First-principles data

Calculations on Zr4TiRu5 (space group P4/mmm) with r²SCAN yield a wavelength at the reflectance minimum of 520 nm and a R_min at the reflectivity dip of 52 %.
With r²SCAN, we obtain for Ba2Y(BO3)2Cl (space group P21/m) a bulk modulus B_0 of 76 GPa.
With r2SCAN+rVV10, we obtain for C13H10BrNO2 (space group P-1) a n(C 2p) per atom summed over filled states of 2.7, a band center ε_2p − E_VBM of occupied C states of -5.35 eV, a n(H 1s) per atom summed over filled states of 0.7, a band center ε_1s − E_VBM of occupied H states of -5.76 eV, a n(O 2p) per atom summed over filled states of 4.5 and a band center ε_2p − E_VBM of occupied O states of -4.27 eV.
With r²SCAN, we obtain for DyFe2Si2 (space group I4/mmm) (remark: 4f moments left out) a volume scaling exponent of the magnetic moment of 0.71 and a bulk modulus of 129 GPa.